Simulation summary

DFT (PBEsol) run on ZrTi7Au2Ag2 (space group I4mm, no. 107) finished: electronic density of states near the Fermi level (within about 0.4 eV) = 0.764 states/eV per atom, mixing energy relative to Zr4AuAg and Ti4AuAg in the P4/mmm structure = 11.52 meV per atom